Al5 Co1 Cu2 Ni2 (space group P4mm), In atom occupying an Al lattice site (next to 6 Al, 4 Co and 4 Cu), substituted fraction x = 1/20; r2SCAN (remark: doubtful); M_tot per cell 3.175 Bohr magnetons
Pd3Ge4 (space group R-3m), (11-20) surface, 9.8 Å film; HSE06; vacuum work function 4.66 eV
stishovite (silicon dioxide) (space group P42/mnm), Pb atom occupying a Si lattice site, substituted fraction x = 1/16; r²SCAN+SOC (remark: doubtful: it includes the strain energy of another functional's geometry); energy of substitution 9.31 eV
C1 Mo1 Ti1 (space group R3m), Nb atom occupying a Mo lattice site (site 2 of 2), substituted fraction x = 1/8; HSE06; density of states N(E) averaged over approximately EF ± 0.4 eV 0.533 states/eV per atom